{"compound": "Co2WCl7 (cobalt tungsten chloride)", "space_group": "Pm", "method": "r2SCAN+U", "density [g/cm³]": 3.25, "energy above competing phases [meV/atom]": 20}
{"compound": "MnVO4 (manganese vanadium oxide)", "space_group": "Pnc2", "method": "DFT (r2SCAN)", "density [g/cm³]": 4.91, "energy above competing phases [meV/atom]": 38, "cohesive energy [eV/atom]": 5.52, "states at Fermi level [per eV per atom]": 0.22}
{"compound": "TlCl3", "space_group": "C2/m", "method": "r2SCAN+rVV10", "density [g/cm³]": 4.66, "energy above competing phases [meV/atom]": -76, "cohesive energy [eV/atom]": 2.51, "expt.": "density 4.7 g/cm³ (298 K), cohesive energy 2.23 eV per atom (heats of formation)"}
{"compound": "Ba2TaO3N", "space_group": "Cmcm", "system": "no spin", "method": "DFT-PBE", "density [g/cm³]": 7.41, "cohesive energy [eV/atom]": 6.27}
{"compound": "CaZn2Ge2 (calcium zinc germanide)", "space_group": "I4/mmm", "method": "r2SCAN+rVV10", "density [g/cm³]": 5.55, "energy above competing phases [meV/atom]": 15, "cohesive energy [eV/atom]": 3.12, "states at Fermi level [per eV per atom]": 0.22}
{"compound": "AgBaCuO4 (silver barium copper oxide)", "space_group": "C2/m", "method": "DFT (r2SCAN)", "density [g/cm³]": 5.39, "energy above competing phases [meV/atom]": 53, "cohesive energy [eV/atom]": 4.09}
{"compound": "rhombohedral yttrium oxide fluoride", "method": "DFT (r2SCAN)", "density [g/cm³]": 5.23, "energy above competing phases [meV/atom]": -28, "cohesive energy [eV/atom]": 6.82, "expt.": "density 5.23 g/cm³ (rhombohedral, powder, X-ray density, X-ray diffraction)"}
{"compound": "Sm-Ag-In compound SmAg4In", "space_group": "R3m", "method": "DFT (r2SCAN)", "density [g/cm³]": 9.40, "states at Fermi level [per eV per atom]": 0.155}
{"compound": "ThRu2B2", "space_group": "Fddd", "method": "DFT-PBEsol", "density [g/cm³]": 10.41, "states at Fermi level [per eV per atom]": 0.30}
{"compound": "As2F2O6Zr", "space_group": "P-3", "method": "DFT (r2SCAN)", "density [g/cm³]": 3.54, "energy above competing phases [meV/atom]": 32, "cohesive energy [eV/atom]": 4.95}
{"compound": "La2U2O9 (lanthanum uranium oxide)", "space_group": "P-3m1", "method": "DFT-PBEsol", "density [g/cm³]": 8.39}
{"compound": "double perovskite Ca2FeO6Re", "method": "DFT (r2SCAN)", "density [g/cm³]": 6.09, "energy above competing phases [meV/atom]": -34, "cohesive energy [eV/atom]": 5.77, "states at Fermi level [per eV per atom]": 0.34}